PBEsol, with HSE06's band energies run on alpha-BeO, carriers: holes finished: valence-band DOS mass m*_DOS based on HSE06 band energies = 2.10 m₀
PBEsol, with HSE06's band energies run on NaH [P63/mmc], carriers: holes finished: valence-band DOS mass m*_DOS based on HSE06 band energies = 6.96 m₀